We ran revTPSS on trigonal HfMoN₂ (hafnium molybdenum nitride) in P3̄m1, trigonal and found that its density of states within about 0.2 eV of the Fermi level is 0.280 states/eV per atom and its mean Fermi velocity is 3.914 10⁵ m/s.
We ran GGA-PBEsol on rhombohedral Zn₇S₄Se₃ in R3m, rhombohedral ((0001)-plane biaxial strain: -2.4%) and found that its lattice constant a is 3.781 Å, its lattice constant c is 67.55 Å, its density is 4.903 g/cm³, its mean distance to the nearest neighbour is 2.339 Å, its shortest distance from Se to its first shell of neighbours is 2.382 Å and its longest distance from Se to its first shell of neighbours is 2.432 Å.
We ran r²SCAN on trigonal YScAlN₃ (yttrium scandium aluminum nitride) in P3m1, trigonal (remark: without LO-TO splitting) and found that its highest zone-center phonon frequency is 681 cm-1.
We ran GGA-PBEsol on orthorhombic ZrMoN₂ (zirconium molybdenum nitride) in Pmma, orthorhombic and found that its density is 8.230 g/cm³ and its mean distance to the nearest neighbour is 2.203 Å.